DFT results

Calculations on FHfN (R-3m, no. 166) with LDA (VWN) yield a calculated energy band gap of 2.4 eV.
With PBEsol+SOC, we obtain for molybdenum diarsenide (C2/m, no. 12) (initially C2/m) a calculated energy band gap of 0.0 eV. Measurements on it find a band gap of 0 eV (a metal, no gap).
Calculations on the Hf-Pt-Al compound Hf6PtAl2 (P-62m, no. 189) (at 8 GPa) with rVV10 yield a calculated energy band gap of 0.0 eV.
Calculations on AuBrO2Sr2 (R-3m, no. 166) with LDA (VWN) yield a calculated energy band gap of 2.5 eV.